Calculations on ordered Cs0.5K0.5SiH3 (R-3m) with HSE06 yield a computed band gap of 3.18 eV. Calculations on the (105) face of PdTh2N2 (I4/mmm) with r2SCAN (remark: may be polar) yield a surface energy σ of 1.01 J m-2. Calculations on Th3Sn2 (P4/mbm) with PBE yield a mass per unit volume of 10.14 g cm⁻³, an E_compound − E_competing phases of -1 meV atom⁻¹, a cohesive energy of the solid of 5.57 eV per atom and an electronic DOS g(E_F) of 0.95 per eV per atom. With VASP (PBE), we obtain for the Ba center in Al10Ga26N36 an energy level above the valence-band maximum (VBM) of 0.9783 eV, a log10(h⁺ capture coeff.) of -13.6 cm³/s, a T_peak (DLTS) of 679 K and a radiative capture coefficient for electrons of 0.572 10⁻¹³ cm³/s. Calculations on Rh3Ga2Ge5 (Fmm2) with r2SCAN yield a formation energy of -0.40 eV per atom. With HSE06, we obtain for threefold-coordinated O adjacent to Sn and La in polar HfO2 at Δμ(O) = −2 eV (remark: Fermi level 2 eV below the conduction edge) an E_form of 0.454 eV. Calculations on the (201) face of La2Pd2In (P4/mbm) with RPBE yield a DFT-RPBE N2 dissociation barrier starting from the gas-phase molecule of 0.94 eV, a dissociative chemisorption energy of N2 with fragments on neighbouring sites at the RPBE level of -0.59 eV and a DFT-RPBE transition state energy for dissociative chemisorption of N2 of 0.94 eV. With r2SCAN+rVV10, we obtain for Zn(OH)2 (Cmc2_1) a total magnetic moment per atom of 0.00 Bohr magnetons per atom. Calculations on GaOCl (P4/nmm) with HSE06 yield a computed band gap of 4.06 eV. With r2SCAN+rVV10, against HSE06's band edges, we obtain for P_{S} in NaYS2 (R-3m) a donor ionization energy ΔE_D from the conduction band edge of 2.70 eV, an acceptor CTL w.r.t. VBM of 1.30 eV and a trap depth of the deepest defect level, relative to the nearest band edge of 1.30 eV. With PBE, we obtain for HgInAsSe (R3m) a computed band gap of 0.00 eV. Calculations on 4H-SiC with beryllium and nitrogen doping concentrations of 10^19.5 and 10^19.5 cm^-3, respectively, grown at 2175 °C and anion share 1 with VASP (PBEsol) (remark: an upper limit) yield a log₁₀(p/cm⁻³) of 0.0000.